r2SCAN-D4//ωB97X-D3(BJ) gives the homogeneous gas-phase protolytic reaction between MoBr4 and CH3OH producing Mo(CH3O)Br3 and HBr (remark: the same calculation in ωB97M-V missed its lab check on transition metals' reaction enthalpies) an enthalpy of reaction at 298 K of 20.1 kJ mol⁻¹. rev-vdW-DF2//r2SCAN+rVV10 predicts that the reaction Zn-O-H* + SiH(NMe2)3 → Zn-O-SiH(NMe2)2* + HNMe2 (next cycle's ligand exchange; following O-H* + ZnMe2 → O-ZnMe* + CH4 and then O-ZnMe* + H2O → O-Zn(OH)* + CH4; the grafted Zn is bonded to one O and one OH of the surface) on α-cristobalite SiO2(101) with 4.9 single silanols per nm² (1.63 nm² cell) (remark: r2SCAN+rVV10 missed its lab check on barriers; a higher saddle may lie on the way; the barrier may be largely the molecule's release from another site; the by-product is still bonded; the reference surface relaxed to a lower form) has a reverse energy barrier from the product state before desorption of 0.04 eV. RPBE on r2SCAN geometries gives diffusion of interstitial Ir in W in Pm-3n (remark: not checked against measurements) a formation energy of the highest transition state for Ir migration, referenced to bulk Ir of 7.02 eV. r2SCAN+rVV10 gives the band of the scissor of SiH2 bonded to two Ge (one mode per cell) at the reacting site before the step Cl* + H* → HCl(g) (with both atoms from the first of two neighbouring top atoms that aren't dimerised (SiH-Cl and SiH-H); each site atom also has an outer H) on otherwise H-terminated Ge(001)(2×1) capped by a single Si layer (cell covering 2.6 square nanometres) (remark: not checked against measurements) an infrared intensity per cell for polarization perpendicular to the surface of 19 km/mol. r2SCAN predicts that Sn migration by the vacancy mechanism in V2AlC in P63/mmc (on Al's site, paired with a vacancy of Al) has a magnetic moment of Sn at the transition state of 0 Bohr magnetons, a relaxation volume at the saddle point of 5.5 Å3, a closest Sn-Al contact in the saddle-point configuration of 2.73 Å and a closest Sn-V contact in the saddle-point configuration of 2.73 Å. TASK predicts that an O vacancy next to 2 substitutional N on 2 neighboring O sites, near the interface of amorphous Al2O3 on amorphous InGaZnO4 (6.4 angstroms inside the InGaZnO4 (amorphous) from interface 1) (remark: one site in one model; the glass itself may hold the carrier; includes a wider rearrangement of the stack; an unsure charge correction; the same calculation in HSE06 missed its lab check) has an ε(+5/+4) − E_VBM, a-InGaZnO4 of 0.44 eV, an ε(+4/+3) − E_VBM, a-InGaZnO4 of 0.93 eV and an ε(+3/0) − E_VBM, a-InGaZnO4 of 0.67 eV. HISS predicts that a Si dangling bond with C, C, N back bonds plus an extra O, near the interface of nitrided SiO2 and 4H-SiC(11-20) (0.7 Å into the 4H-SiC from interface 2) (remark: one site in one model; the site was built around H, so may be tight; a lower structure may be missing; not checked against measurements) has a passivation reaction energy referenced to O2 molecules, with the Fermi level at midgap of 4H-SiC (negative = exothermic) of -2.91 eV and a passivation reaction energy (negative if exothermic) from H2O, releasing H2 (Fermi level at mid-gap of 4H-SiC) of -0.15 eV. r2SCAN gives Mn substituting for Al at the coincidence interface of Al3Sc(111) with Ti-terminated TiN(111) (1 solute per 0.87 nm², 1:4 surface unit cell match, twist angle 0°, TiN strain -3.4% and -3.4%) (remark: not checked against measurements; an idealized interface, with no sites tried inside the TiN; the conductor would break within itself first) a ΔE_FS of a substitutional solute, bulk Al3Sc site to Al3Sc fracture surface (negative if bound) of 0.23 eV. r2SCAN-D4/SMD//B3LYP-D4 gives Si-N bond breaking in silicon nitride (modeled by the cluster Si(NHSiH3)(NH2)2-NHSiH3) by an aqueous F⁻/NH4⁺ etchant (associative route in 1 M pre-associated etchant with 3 extra explicit solvent waters) (remark: this method missed its lab check; the change with temperature is unreliable; probably overstates the barrier, as another protonated group would leave first; ωB97M-V's Si-N barriers are far below those from measured etch rates) a lg(k/s⁻¹) per bond from Eyring theory at 80 °C and c(preassociated etchant) = 1 mol/L of 4.7. rev-vdW-DF2//r2SCAN+rVV10 predicts that the reaction O-H* + SiH2Cl2 → O-SiH2Cl* + HCl (first ligand exchange) on hydroxylated anatase TiO2(001), with 4.7 terminal OH per nm² (1.28 nm² cell) (remark: r2SCAN+rVV10 missed its lab check on barriers; other bonds change too; the saddle covers only part of the step) has a TS energy vs. separated reactants of 0.09 eV and an energetic span δE, max(E_j − E_i) with state j after state i, desorption included of 0.58 eV. r2SCAN ΔSCF predicts that an In atom (with a share of the trapped electrons; neighbours O at 2.09, 2.21, 2.30 and 2.38 Å; nearest metal In at 3.06 Å; 1.84 Å from the defect) at an O vacancy with one H 2.8 Å away (charge -1; as H on metal; the missing O was bonded to 4 In; the metals nearest to the vacant site are In at 1.8 Å, In at 2.1 Å, In at 2.1 Å, In at 2.6 Å and In at 3.7 Å) in In2O3 with an amorphous structure (remark: not checked against measurements; a learned potential made the glass; it may ionize in a larger cell; metals trap two of the electrons, and in HSE06 such forms are almost never as stable as charge +1; without the cell's charged background, about 0.2 eV higher per unit of positive charge) has an In 3d core-level binding energy shift relative to the In average in the defect-free film of -0.38 eV. RPBE//rev-vdW-DF2 predicts that SiH2I adsorbed on Co/Si-terminated CoSi(100) precovered with 1.3 iPr-amd per nm² (1.56 nm² cell, iPr-amd: N,N'-diisopropylacetamidinate) (remark: the same calculation in rev-vdW-DF2 missed its lab check on clean surfaces; the clean surface's cell may differ in width) has a change in E_ads with respect to the pristine surface (positive = less strongly bound) of 0.30 eV. PBEsol on r2SCAN geometries gives the O knock-on in MgO in Fm-3m (PKA coordinated by 6 Mg, 184-atom supercell, 0 K, recoil direction [0.63 1 -0.58], 40° from the direction to a bonded neighbor, impact parameter 0.9 Å with the Mg atom 3.5 Å ahead, single trajectory, PKA energy 81 eV) (remark: not checked against measurements) an E_stored (relaxed defect configuration) of 9.34 eV. harmonic transition-state theory on r2SCAN+rVV10//rev-vdW-DF2 gives the reaction Rh(EtCp)(chd)* → Rh(EtCp)* + chd* on Rh(111) precovered with 1.3 (EtCp) per nm² (1.57 nm² cell, chd: 1,3-cyclohexadiene) (remark: the same calculation in rev-vdW-DF2 missed its lab check on clean surfaces' barriers; a lower path may have been missed; only an estimate, as no saddle converged; the slab's lower magnetic state isn't used; may be too fast, as any rise to the separated fragments isn't counted) a log10 of the rate constant of the forward reaction in s⁻¹ at 200 °C of -16.0, a log10 of the rate constant of the forward reaction in s⁻¹ at 300 °C of -10.9, a log10 of the rate constant of the forward reaction in s⁻¹ at 400 °C of -7.3 and a base-10 logarithm of the reaction probability per incident gas molecule at 300 °C, if not blocked by the layer of -14.8. ωB97M-V/SMD//B3LYP-D4 predicts that the aqueous HF etching step breaking the Si-O bond of Si(CH2Cl)(CH3)2-OSiH3 (silylated oxide or low-k film cluster model) (3 additional explicit water molecules, 1 M etchant, associative mechanism) (remark: this method missed its lab check) has a Gibbs free energy of association of the separated reactants into the reactant complex at 25 °C of 31.3 kJ mol⁻¹, a Gibbs free energy change for forming the intermediate adduct from the separated reactants at 25 °C of 99.8 kJ mol⁻¹ and a G_rel of the product complex (25 °C, reference: infinitely separated reactants) of 21.3 kJ mol⁻¹. DD-r2SCAN predicts that the (S_C–P_Si) defect complex in 4H-SiC (lowest formation energy configuration for each q) (remark: the pair may not be bound; not checked against measurements) has a P_min (q = +2, E_F at VBM), lowest principal value of the elastic dipole tensor P_ij (P > 0 for expansion) of 5.3 eV, an intermediate principal value of the force dipole tensor (elastic dipole, positive for dilation of the crystal) in the +2 charge state, E_F at the valence band top of 14.1 eV and a highest principal component of the elastic dipole tensor, P_max (charge state +2, Fermi level at the valence band maximum, positive for expansion of the host) of 19.5 eV. r2SCAN ΔSCF on r2SCAN+rVV10 geometries gives a surface Al atom (bonded to 3 N, and to As of the adsorbate; 0.1 Å below the adsorbate-free surface's top heavy atom) beside intact adsorbed AsH3 on AlN(10-10) (clean surface) (at a coverage of 1.08/nm²) (remark: its lab check passed, but had no case like this; at best metastable, as a reacted form is lower) a ΔBE(Al 2p3/2) vs. the substrate peak of 0.44 eV, an Al 2p3/2 XPS shift due to initial-state effects, measured from the substrate's own peak of 0.40 eV and a final-state contribution to the Al 2p3/2 core-level shift relative to the substrate peak of 0.04 eV. rev-vdW-DF2 on r2SCAN+rVV10 geometries gives the reaction Al-O + CH3OH → Al-OCH3 + H-O of one molecule with one Al-O bond in amorphous-phase LaAlO3 (at one 1.78 Å bond picked for a low transition state and for a low product, with the attacked Al bonded to 4 O, and the leaving O to 3 Al and 1 La at angles of 91°, 92° and 175° to the bond) (remark: not checked against measurements; a learned potential made the glass; the search is unsure in glasses with a metal) an energy of the pre-reaction complex relative to the gas-phase molecule and the bare glass of 0.29 eV. r2SCAN+rVV10 with HSE06 band edges predicts that Pt on Al's site in Al4Sb3As in P-43m (an ordered alloy) (remark: spin-orbit coupling matters here, and is left out; less sure for a partly filled d or f shell) has a (+/0) thermodynamic transition level above the valence band edge of 0.46 eV, a (+/0) thermodynamic transition level below the conduction band edge of 0.96 eV, a (0/−) thermodynamic transition level above the valence band edge of 0.82 eV and a (0/−) thermodynamic transition level below the conduction band edge of 0.60 eV. HSE06 on r2SCAN geometries predicts that an interstitial Sn in phosphosilicate glass, one P to every eight Si (defect charge +1, E_F at mid-gap, mean over cells (lowest-energy site in each)) (remark: not checked against measurements; the glass is a bond-switching model) has an incorporation energy relative to an isolated Sn atom of -1.23 eV. HSE06 ΔSCF on r2SCAN geometries gives an O atom (neighbours Zn at 1.97 Å (which has 4 O), In at 2.14 Å (5 O), Zn at 2.20 Å (4 O), In at 2.29 Å (6 O)) in amorphous In-Ga-Zn-O (In:Ga:Zn = 2:1:3) (quenched sample no. 4, free of defects) (remark: not checked against measurements; a learned potential made the glass) an O 1s core-level binding energy shift relative to the O average in the defect-free film of -0.48 eV. ωB97M-V/SMD//B3LYP-D4 predicts that the aqueous cleavage of the Si-O bond of Si(OH)2-O in the ring Si(OH)2O(SiH2O)4 (a cluster model of SiO2) by HF with H3PO4 (associative route in 1 M pre-associated etchant with 3 extra explicit solvent waters) (remark: this method missed its lab check; in ωB97M-V/SMD it lies below a neighboring minimum, so is no barrier from that side) has a Gibbs free energy of the second transition state (H transfer) relative to the separated reactants at 25 °C of 26.6 kJ mol⁻¹. HSE06 gives a regular Hf atom (as a self-trapping site) near the interface of HfO2/SiO2 on Si0.75Ge0.25(001) strained to Si (2.8 Å into the amorphous HfO2 from interface 3, the second interface of SiO2 with HfO2, at a site bonded to 5 O) (remark: one site in one model; shallow levels aren't counted) a stable charge from the valence band maximum to the conduction band minimum of Si0.75Ge0.25 of 0.00 e. HISS gives O-deficient site (V_O) with added F close to the a-ZrO2/a-Al2O3 interface (0.1 angstroms inside the Al2O3 (amorphous) from interface 1) (remark: one site in one model; the defect moves or rebonds away from this site; includes a wider rearrangement of the stack; involves a charge at which the stack's own anions bond to each other; the same calculation in HSE06 missed its lab check) an ε(+3/+1) − E_VBM, a-ZrO2 of 1.07 eV.